DFT results

hexagonal CuCoSr2P2 (space group P-6m2, No. 187), (11-20) slab, 7.8 Å film; MS1; maximum local spin moment: 1.854 Bohr magnetons
rhombohedral Fe2BaB2O7 (space group R32, No. 155); mBEEF (remark: not the ground state); maximum local spin moment: 4.102 Bohr magnetons